Calculated properties

* trigonal Ga2PSe in No. 164, wavelength: 430, thickness: 400, diameter: 20, bias: 0.8, gap: HSE06, bands: semilocal: AMSET (on r²SCAN's bands) mobility of electrons in the photodiode 940.7 cm²/(V s), mobility of holes in the photodiode 220.0 cm²/(V s)
* rhombohedral As4K6Mg3S13 in No. 161, temperature: 300: Boltzmann equation in r²SCAN mean lattice thermal conductivity in r2SCAN at 300 K 0.45 W/(m K), lattice thermal conductivity in its worst direction at 300 K by the Boltzmann equation in r2SCAN 0.43 W/(m K), ratio of the best direction's lattice thermal conductivity to the worst's at 300 K by the Boltzmann equation in r2SCAN 1.14, mean width of the phonons, as a share of their frequency, at 300 K by the Boltzmann equation in r2SCAN 4.90 %, share of the lattice thermal conductivity that is tunnelling between modes at 300 K by the Boltzmann equation in r2SCAN 48.45 %
* hexagonal B6HfTi2 in No. 191: r²SCAN+rVV10 magnetic moment 0.0 μB/atom
* tetragonal Al5Bi2LaS12 in No. 142, gap: HSE06, wavelength: 248, period: 100, width: 30, height: 150: r²SCAN with the gap of HSE06, with independent particles film's refractive index n at 248 nm 2.68, film's extinction coefficient k at 248 nm 1.90
* cubic Nb2Zr in No. 227: r²SCAN+D4 (remark: the magnetic order is undecided) magnetic moment 0.1 μB/atom
* TlSc3Te5 in C2/m: HSE06 theoretical least direct gap 1.23 eV, theoretical band gap with spin-orbit coupling 0.83 eV, density 5.49 g/cm³, energy above competing phases 2 meV/atom
* rhombohedral PdPtSe2 in No. 166: HSE06 formation energy -0.3 eV/atom
* orthorhombic ordered Ta3W0.5Mo2.5N4 in No. 25: r2SCAN density 13.34 g/cm³, energy above competing phases 75 meV/atom, cohesive energy 6.96 eV/atom, states at Fermi level 0.27 per eV per atom
* ZnNiMnF6 in P42nm, temperature: 300: r²SCAN+U (remark: without scattering by spins) lattice thermal conductivity in its best direction at 300 K by the Boltzmann equation in r2SCAN+U 7.83 W/(m K), mean lattice thermal conductivity with one isotope of each element at 300 K by the Boltzmann equation in r2SCAN+U 6.79 W/(m K), lattice thermal conductivity along a at 300 K by the Boltzmann equation in r2SCAN+U 6.17 W/(m K), lattice thermal conductivity along b at 300 K by the Boltzmann equation in r2SCAN+U 6.17 W/(m K), lattice thermal conductivity along c at 300 K by the Boltzmann equation in r2SCAN+U 7.83 W/(m K)
* monoclinic Ga4O8Ti in No. 12: HSE06 theoretical least direct gap 4.27 eV
* trigonal AlGa2N3 in No. 156, temperature: 300: Boltzmann equation in PET-MAD, on a structure that the potential relaxed and DFT didn't mean lattice thermal conductivity at 300 K by the Boltzmann equation in a learned potential 140.65 W/(m K), lattice thermal conductivity in its best direction at 300 K by the Boltzmann equation in a learned potential 156.57 W/(m K), lattice thermal conductivity in its worst direction at 300 K by the Boltzmann equation in a learned potential 108.80 W/(m K), ratio of the best direction's lattice thermal conductivity to the worst's at 300 K by the Boltzmann equation in a learned potential 1.44, mean lattice thermal conductivity with one isotope of each element at 300 K by the Boltzmann equation in a learned potential 157.66 W/(m K), mean width of the phonons, as a share of their frequency, at 300 K by the Boltzmann equation in a learned potential 0.25 %
* orthorhombic ordered Cd0.5Zn0.5O in No. 31: r2SCAN magnetic moment 0.0 μB/atom
* ErFeC in P42/mmc: r2SCAN (remark: 4f moments left out) magnetic moment 0.0 μB/atom
* Fe3Te in Pmmn, double counting: fixed, bands: r2scan, kelvin: 600: r²SCAN+DMFT at 600 K with a fixed double counting, paramagnetic, with an assumed rate for phonons resistivity at 600 K by DMFT 185 μΩ cm, paramagnet's Seebeck coefficient at 600 K by DMFT -2 μV/K
* Zr3Mo3GeC5 in R3m: PBEsol magnetic moment 0.0 μB/atom
* rhombohedral HgS2W in No. 160: r²SCAN+rVV10 magnetic moment 0.0 μB/atom
* cubic Fe2GeHf in No. 225: r²SCAN+rVV10 formation energy -0.2 eV/atom
* vaterite-type BO3Yb in No. 15: r2SCAN shear modulus 105 GPa, Young's modulus 263 GPa
* monoclinic Cr3Hf4K2O24Si3 in No. 5: r2SCAN volume 16 Å³/atom
* orthorhombic CsS3ScZn in No. 63: PBEsol bulk modulus 35 GPa
* rhombohedral Bi3O3S in No. 148: r2SCAN bulk modulus 30 GPa
* rhombohedral AlCu4Zn5 in No. 166: r2SCAN volume 13 Å³/atom
* cubic HfO2: G₀W₀@r²SCAN (with r²SCAN's spin-orbit coupling added) theoretical least direct gap by G0W0 with spin-orbit coupling 5.82 eV, theoretical excess of the least direct gap over the band gap by G0W0 with spin-orbit coupling 0.00 eV
* Sc3ZrH4S2 in P3m1, (01-14) surface: PBEsol surface energy 1.3 J/m2
* TiSi3C4 in P3m1, (11-20) surface: r2SCAN ionization potential 5.4 eV
* cubic CdPb3Te4 in No. 221: r²SCAN+rVV10 density 7.89 g/cm³, energy above competing phases 59 meV/atom, cohesive energy 3.00 eV/atom, states at Fermi level 0.07 per eV per atom
* rhombohedral CoRhSe3 in No. 148: r²SCAN+rVV10 formation energy -0.4 eV/atom
* cubic BeCr2S4 in No. 227: r2SCAN volume 16 Å³/atom
* Pt4Ge3Sb2Te3 in R3, (11-20) surface: r²SCAN+rVV10 (remark: may be polar) surface energy 1.3 J/m2
* orthorhombic GdLuO3 in No. 32: r2SCAN (remark: the magnetic order is undecided) magnetic moment 0.0 μB/atom
* tetragonal B2C2La in No. 127: r2SCAN width of the clear window above the lowest plasmon 0.00 eV, width of the hyperbolic range of photon energy 0.00 eV, chroma C* 7, lightness L* 56, redness a* 7, yellowness b* 0.0
* orthorhombic CsF9InNaO2Y2 in No. 38: the Bethe-Salpeter equation for an X-ray absorption spectrum (on r²SCAN's bands) cross-section at the first peak of the O K edge by the Bethe-Salpeter equation 6.07 Mb